Calculated properties

Task: estimate the DFT (LDA) result for tetragonal Y2AsBr3 in P4/mmm.
Answer: mean density of states in a window of roughly ±0.4 eV centred on EF 0.261 states/eV per atom

Q: What does DFT-r2SCAN give for a neutral native Zn interstitial in hexagonal ScZnSi in P-6m2 (36-atom cell)?
A: The mean density of states in a window of roughly ±0.4 eV centred on EF is 0.398 states/eV per atom.

Task: estimate the DFT-PBEsol result for bcc Au.
Answer: mean density of states in a window of roughly ±0.4 eV centred on EF 0.281 states/eV per atom

Q: What does DFT-r2SCAN give for tetragonal Ag6InSn in P4/mmm?
A: The mean density of states in a window of roughly ±0.4 eV centred on EF is 0.310 states/eV per atom.

Q: What does DFT-r2SCAN give for orthorhombic SrHg2Si2 in Imm2 (under -1.2% of biaxial strain in the (001) plane (on the ordered crystal's own axes))?
A: The mean density of states in a window of roughly ±0.4 eV centred on EF is 0.282 states/eV per atom.

Task: estimate the DFT-PBE result for a Ga substitutional on Si (site 1 of 2) in monoclinic CoPtGeSi in Pm (25% Ga).
Answer: mean density of states in a window of roughly ±0.4 eV centred on EF 0.374 states/eV per atom

Q: What does PBE+rVV10L give for an As substitutional on Se in trigonal MoReS3Se in P3m1 (1 in 4) (remark: doubtful: the cells may differ in a second way, such as a distortion that only some of them made, so their differences needn't come from the stated change)?
A: The mean density of states in a window of roughly ±0.4 eV centred on EF is 0.266 states/eV per atom.

Task: estimate the DFT-PBE result for a neutral Ti monovacancy in monoclinic Zr2TiPtSi4 in Pm (32-atom cell) (remark: doubtful: the average over energy may be far from the value at the Fermi level itself, and can even change the other way).
Answer: mean density of states in a window of roughly ±0.4 eV centred on EF 0.534 states/eV per atom

Q: What does PBE+D3(BJ) give for NbMoSe4 in P-6m2?
A: The mean density of states in a window of roughly ±0.4 eV centred on EF is 0.397 states/eV per atom.

When Co (P63/mmc) is measured, the ordered moment is 1.72 μB (for Co, 0 K, neutron diffraction).
Task: estimate the DFT-PBEsol result for alpha-Co in P63/mmc.
Answer: mean density of states in a window of roughly ±0.4 eV centred on EF 0.967 states/eV per atom, spin polarisation of the electronic states near the Fermi level -46.40 % and largest on-site spin moment 1.646 Bohr magnetons

Task: estimate the WC+SOC result for an O substitutional on N in hexagonal TaWN2 in P-6m2 (25% O).
Answer: mean density of states in a window of roughly ±0.4 eV centred on EF 0.308 states/eV per atom

Task: estimate the DFT-PBEsol result for an O substitutional on N (next to 6 Ti) in tetragonal Hf2Ti3N5 in I4/mmm (10% O).
Answer: mean density of states in a window of roughly ±0.4 eV centred on EF 0.384 states/eV per atom